With r²SCAN+rVV10, we obtain for monoclinic LiNO2·H2O [P2_1/c] a ⟨q_Bader⟩(Li) of 0.91 e, a ⟨q_Bader⟩(N) of 0.48 e, a ⟨q_Bader⟩(H) of 0.63 e and a ⟨q_Bader⟩(O) of -0.88 e.
With r2SCAN, we obtain for rhombohedral Ba4ZrOs3O12 [R-3m] a ⟨q_Bader⟩(Ba) of 1.62 e, a ⟨q_Bader⟩(Zr) of 2.60 e, a ⟨q_Bader⟩(Os) of 1.86 e and a ⟨q_Bader⟩(O) of -1.22 e.